Simulation summary

BaIn$_2$IrZn (P4/mmm, no. 123) / r²SCAN / interband imaginary permittivity ε″ at 0.5 eV 2.5 / interband imaginary permittivity ε″ at 0.75 eV 3.8 / interband imaginary permittivity ε″ at 1 eV 6.3 / interband imaginary permittivity ε″ at 1.25 eV 9.9 / interband imaginary permittivity ε″ at 1.5 eV 13 / interband imaginary permittivity ε″ at 2 eV 17
Ba2MgZn3Ge4 (P-4m2) / r²SCAN / magnitude of e²qQ/h at the Mg site 3.18 MHz / highest nuclear quadrupole resonance frequency of magnesium 0.954 MHz
As$_4$Ca$_3$Cu$_3$O$_{16}$ (P2$_1$/c, no. 14) / HSE06 / computed E$_g$ 4.02 eV
Ag$_3$GaMg$_3$Zn$_2$ (P$\bar{6}$2m, no. 189) / r²SCAN / Zn-site V$_{zz}$ 2.44 ×10²¹ V/m² / quadrupole asymmetry parameter for zinc 0.00 / magnitude of e²qQ/h at the Zn site 7.20 MHz / highest nuclear quadrupole resonance frequency of zinc 2.16 MHz / Ga-site V$_{zz}$ 2.99 ×10²¹ V/m² / quadrupole asymmetry parameter for gallium 0.00
C$_{17}$H$_{15}$N$_3$ (P$\bar{1}$, no. 2) / r2SCAN+rVV10 / conduction-band effective mass at 10° from [110] 2.7 m₀ / effective electron mass at 10° to the ab-plane normal 2.9 m₀ / conduction-band effective mass at 5° from [1$\bar{1}$0] 14 m₀
GaRhSr$_4$ (C2/c, no. 15) / r²SCAN / unscreened plasma frequency 1.70 eV / Fermi-surface rms average of v$_F$ 3.08 ×10⁵ m/s / ρ$_{0λ}$ product 58.8 ×10⁻¹⁶ Ω m² / min. plasma freq. 1.46 eV / max. plasma freq. 2.06 eV / electrical resistivity times electron mean free path (ρ·λ) for transport along the best axis 43.3 ×10⁻¹⁶ Ω m²
AuF$_9$K$_3$Li$_2$ (C2/m, no. 12) / HSE06 / maximum absolute site-projected moment within Au spheres 0.41 μ_B / maximum absolute site-projected moment within F spheres 0.14 μ_B
EuO$_7$Si$_2$Th (C2, no. 5) / r²SCAN / CBM effective mass 0.59 m₀